DFT results

When ordered Hf0.2Zr0.8N [I4/m] is calculated with DFT (PBEsol), the ΔEf is -1.93 eV atom⁻¹. When AlCrO3 [R-3] is calculated with DFT (r2SCAN), the ΔEf is -2.85 eV atom⁻¹. When AgCuHgGeTe4 [I-4] is calculated with DFT (r2SCAN), the ΔEf is -0.14 eV atom⁻¹. We ran DFT (PBEsol) on ScCu4Hg [F-43m] and found that its ΔEf is -0.26 eV atom⁻¹.